Compound & Symmetry & System & Theory & Remark & Result & measured \\
\hline
Si$_{6}$C & R3m, no. 160 & -1.5% uniaxial strain along [11-20] & Tersoff (force field) & - & volume 16.7 Å^3/atom & - \\
Nd2HgGeO6 & P4/mmm & - & DFT (PBEsol) & - & formation energy -1.90 eV atom⁻¹ & - \\
zinc silicon nitride (ZnSiN$_{2}$) & P3m1, no. 156 & +2.25% biaxial strain in the (0001) plane & DFT (PBEsol) & without LO-TO splitting & top zone-centre optical mode 975 cm^-1 & - \\
ordered HgS$_{0.25}$Se$_{0.75}$ & P3m1, no. 156 & -1.2% biaxial strain in the (0001) plane & AM05 & - & calculated energy gap 0.00 eV & - \\
In$_{3}$P$_{2}$As & Imm2, no. 44 & - & PBE+D3 & - & calculated energy gap 0.30 eV & - \\
ordered Nb$_{0.5}$Ta$_{0.5}$C & P4/mmm, no. 123 & - & PW91 & - & formation energy -0.69 eV atom⁻¹ & - \\
Ge$_{5}$C$_{3}$ & Cm, no. 8 & -1.5% biaxial strain in the (001) plane & DFT (PBEsol) & - & calculated energy gap 0.00 eV & - \\
Ti2MnIr & P4/mmm & - & PET-OMat-S (machine-learned potential) & - & bulk modulus B 204 GPa & - \\
Cd3P2 & Ia-3 & - & DFT (PBE) & - & density ρ 5.478 g/cm3; nearest-neighbor distance averaged over all atoms 2.575 angstrom; a-axis length 12.46 angstrom; average distance from the Cd site to its 4 nearest neighbors 2.702 angstrom & Cd3P2 (tetragonal Zn3P2 type, P42/nmc): density 5.6 g/cm³ (X-ray) \\
huanzalaite (magnesium tungstate) & - & -0.8% biaxial strain in the (100) plane & DFT (r2SCAN) & - & conduction-band effective mass 2.20 m₀ & - \\
MnPd$_{2}$Sb & P4/mmm, no. 123 & spins alternating (100) planes & PW91 & doubtful: it includes the strain energy of another functional's geometry & ΔE vs. FM start -48.18 meV per Mn atom & - \\
alpha-zirconium monosilicide & Pnma, no. 62 & -0.8% biaxial strain in the (001) plane & AM05 & - & near-Fermi-level density of states (DOS, window half-width ≈ 0.2 eV) 0.259 states/eV per atom & - \\